| crystal | space group | functional | result |
|---|---|---|---|
| Nb$_{6}$FeNi | No. 200 | r2SCAN meta-GGA | volume 16.5 Å^3/atom |
| U$_{2}$I$_{6}$Br | No. 1 | r2SCAN+U shifted to the HSE06 gap | n(0) 2.23; ε$_{∞}$ 4.95; n(589 nm) 2.02; birefringence Δn at long wavelengths 0.707; birefringence value (Δn) at λ = 589 nm 0.091; lowest photon energy with direct absorption coefficient α$_{dir}$ ≥ 1 μm⁻¹ 0.74 eV |